Computed values

Compound  Symmetry  Case  Theory  Remark  Result
SrAl2Ge2O8  P-3  -  PET-OMat-S (machine-learned potential)  -  lowest optical phonon at the zone centre (negative if imaginary) 85.32 cm⁻¹; mean lattice thermal conductivity at 300 K 4.105 W/(m K); lattice thermal conductivity across the c axis at 300 K 4.464 W/(m K); lattice thermal conductivity along the c axis at 300 K 3.386 W/(m K); mean lattice thermal conductivity at 300 K with a single isotope of each element 4.127 W/(m K)
B8 AlAs  -  ε_biax = -2.4% in the (0001) plane  PET-MAD-S 1.6 (machine-learned potential)  -  lowest optical phonon at the zone centre (negative if imaginary) 157.2 cm⁻¹
pyrite-type SnO2  Pa-3  +0.75% shear strain between [110] and [001]  rigid-ion Morse (force field)  -  lowest optical phonon at the zone centre (negative if imaginary) 127.6 cm⁻¹
ZrHgSe2  R-3m  -  PET-OMAD-S (machine-learned potential)  -  lowest optical phonon at the zone centre (negative if imaginary) 22.31 cm⁻¹
B2S2Te9  C2  -  HSE06+D3(BJ)  -  lowest optical phonon at the zone centre (negative if imaginary) 22.39 cm⁻¹
Ta2W  C2/m  -  PET-OMat-S (machine-learned potential)  -  lowest optical phonon at the zone centre (negative if imaginary) 106.7 cm⁻¹
ordered In0.6Ga0.4N  Imm2  -  PET-MAD-S 1.6 (machine-learned potential)  -  lowest optical phonon at the zone centre (negative if imaginary) 83.16 cm⁻¹; mean lattice thermal conductivity at 300 K 57.46 W/(m K); mean lattice thermal conductivity at 300 K with a single isotope of each element 59.49 W/(m K)
GeSbSe3  R-3  -  r2SCAN+D3(BJ)  -  lowest optical phonon at the zone centre (negative if imaginary) 32.72 cm⁻¹
BeCa2O3  Imm2  -  PBEsol  doubtful: two programs disagree under PBEsol  lowest optical phonon at the zone centre (negative if imaginary) 68.82 cm⁻¹
InAl2AsSb2  P3m1  -  PBEsol  -  lowest optical phonon at the zone centre (negative if imaginary) 35.68 cm⁻¹
CoAl2  Fm-3m  -  LDA  -  lowest optical phonon at the zone centre (negative if imaginary) 288.3 cm⁻¹
Na3In3SeS5  P31m  under 0.5 GPa  PBEsol  -  lowest optical phonon at the zone centre (negative if imaginary) 81.08 cm⁻¹